Computed values

With r²SCAN+rVV10, we obtain for TcTe7S4O28 (P1) a density of 4.58 g cm⁻³, a formation energy ΔE_cp relative to the most competing phases of 15 meV atom⁻¹ and a cohesive energy E_c of 4.19 eV per atom.